Calculated properties

* LaGeNO2 (space group Pmma): GGA-PBE energy of formation -1.77 eV per atom
* ordered Ba0.75Ca0.25F2 (space group Pm-3m): LDA (remark: doubtful: it includes the strain energy of another functional's geometry) energy of formation -4.09 eV per atom
* HfTaSi2 (space group Cmmm): GGA-PBE energy of formation -0.33 eV per atom
* ordered GaP0.25As0.75 (space group P3m1): TPSS (remark: doubtful: it includes the strain energy of another functional's geometry) energy of formation -0.34 eV per atom
* ThSbTe (space group P4/nmm): TPSS (remark: doubtful: it includes the strain energy of another functional's geometry) energy of formation -1.11 eV per atom
* InGa3Sb4 (space group Amm2): SevenNet-0 (machine-learned potential) energy of formation -0.13 eV per atom
* GdY (space group R-3m): PET-OMat-S (machine-learned potential) (remark: not the ground state) energy of formation 0.02 eV per atom
* TaMo (space group Cmmm): MACE-MPA-0 (machine-learned potential) energy of formation -0.10 eV per atom
* WSSe (space group P-3m1), P-3m1-type order, 0% pairs of dissimilar atoms: PBE+D3(BJ) energy of formation -0.74 eV per atom
* InNaO (space group P-42m): LDA (remark: doubtful: it includes the strain energy of another functional's geometry) energy of formation -0.89 eV per atom
* SnReS2Se2 (space group P3m1): PET-OMat-S (machine-learned potential) (remark: doubtful: it includes the strain energy of another functional's geometry) energy of formation -0.07 eV per atom
* CsMgBr3 (space group P63/mmc): PET-OMat-S (machine-learned potential) energy of formation -1.80 eV per atom
* VMn2Sn (space group Fm-3m): GGA-PBEsol (remark: doubtful) energy of formation -0.07 eV per atom
* ordered Ge0.75Si0.25O2 (space group C2/m): GGA-PBE energy of formation -1.85 eV per atom
* Al2PAs (space group R3m): GGA-PBEsol energy of formation -0.50 eV per atom
* ZrGeSi2S8 (space group I-4): MACE-MPA-0 (machine-learned potential) energy of formation -0.48 eV per atom
* AlB7Sb8 (space group Pmm2): rev-vdW-DF2 energy of formation 0.91 eV per atom
* Sn2Si5Ge7 (space group Imm2), Imm2-type order, 29% pairs of dissimilar atoms: GGA-PBEsol energy of formation 0.05 eV per atom
* Ga3AlP3Sb (space group Pmm2): GGA-PBE energy of formation -0.36 eV per atom
* SrTi2GeO6 (space group P4/mmm): LDA (remark: doubtful: it includes the strain energy of another functional's geometry) energy of formation -2.98 eV per atom
* In3GaAsSb3 (space group Cm): GGA-PBEsol energy of formation -0.10 eV per atom
* ScBi2RuO6 (space group R3): GGA-PBEsol (remark: doubtful: it includes the strain energy of another functional's geometry) energy of formation -1.66 eV per atom
* MoIr (space group R-3m): MACE-MPA-0 (machine-learned potential) energy of formation -0.10 eV per atom
* Ga3Al2As4Bi (space group R3m): LDA energy of formation -0.25 eV per atom
* Ca2Sc2O5 (space group Ima2): r²SCAN energy of formation -3.49 eV per atom
* TiNbRu2 (space group P4/mmm): GGA-PBEsol energy of formation -0.47 eV per atom
* Sn2Ge2SeTe3 (space group Pm): r²SCAN (remark: doubtful: it includes the strain energy of another functional's geometry) energy of formation -0.16 eV per atom
* ZnPbSn2O6 (space group Cm): PBE+D3(BJ) (remark: doubtful: it includes the strain energy of another functional's geometry) energy of formation -1.47 eV per atom
* Mg3Zn2O5 (space group I4/mmm): GGA-PBEsol energy of formation -2.25 eV per atom
* PdMoTe4 (space group P-3m1): SevenNet-0 (machine-learned potential) (remark: doubtful: it includes the strain energy of another functional's geometry) energy of formation -0.26 eV per atom
* ZrNb2N3 (space group P-62m): optB88-vdW (remark: doubtful: it includes the strain energy of another functional's geometry) energy of formation -1.58 eV per atom
* SrAl2SnO6 (space group I-42m): MS2 (remark: doubtful: it includes the strain energy of another functional's geometry) energy of formation -2.52 eV per atom